Computed values

crystal & symmetry & system & measured & functional & result \\
\hline
K2TaBiO6 & Fm-3m & - & - & GW (G0W0@PBE) & computed band gap 1.92 eV \\
titanium orthosilicate (TiSiO4) & Cmmm & +0.75% biaxial strain in the (001) plane & - & rigid-ion Morse (force field) & volume 9.5 Å³ per atom \\
Au2BiSbS4 & Cc & - & - & PBE & lattice constant a 18.83 Å; lattice constant b 4.214 Å; lattice constant c 14.26 Å; density 5.209 g/cm³; mean distance to the nearest neighbour 2.395 Å; β of the conventional cell 106.0 ° \\
B1 gallium nitride & - & - & GaN (P63mc): shear modulus = 118 GPa, Young's modulus = 320 GPa & PBEsol & shear modulus (Hill average) 153.5 GPa; Young's modulus (Hill average) 377.1 GPa; elastic constant C11 354.8 GPa; elastic constant C12 170.0 GPa; elastic constant C44 215.6 GPa \\